Computed values

| crystal | system | theory | remark | result |
|---|---|---|---|---|
| ZnEt2 adsorbed on bare NiSi(010), in the setting Pnma, whose b is the shortest axis | 0.44 intact molecules per nm² | rev-vdW-DF2 | the thin slab distorts; the surface is metastable, as it has a lower form; at best metastable, as a reacted form is lower in r2SCAN+rVV10 | shortest adsorbate–surface Zn–Ni distance 2.42 angstrom |
| Zn(Me-amd) adsorbed on Ni(111) | Me-amd: N,N'-dimethylacetamidinate | rev-vdW-DF2 | some starts fell apart, so it may be short-lived | shortest Zn-Ni distance (adsorbate Zn, surface Ni) 2.37 angstrom; shortest N-Ni distance (adsorbate N, surface Ni) 1.97 angstrom; Zn–N bond length in the adsorbate 1.92 angstrom; r_max(C–N), adsorbate-internal bonds 1.47 angstrom; C–C bond length in the adsorbate 1.51 angstrom |